First-principles data

crystal; symmetry; theory; heat of formation [eV atom⁻¹]
Au6Cs3Tl5; Immm, orthorhombic; DFT-r2SCAN; -0.2